Q: What does r²SCAN give for the (001) surface of Mg4PdPt4 in I4/mmm?
A: The E_vac − EF is 5.26 eV.

Q: What does r2SCAN+rVV10 give for LaTaO2F4 in C2/m?
A: The ρ is 5.62 g/cc and the cohesive energy of the solid is 6.50 eV/atom.

Task: estimate the r²SCAN result for Pd2BaGe (001) in Pmmn.
Answer: surface energy γ 0.52 J/m²

Task: estimate the r²SCAN result for In2NiEr in Cmcm.
Answer: enthalpy of formation -0.52 eV/atom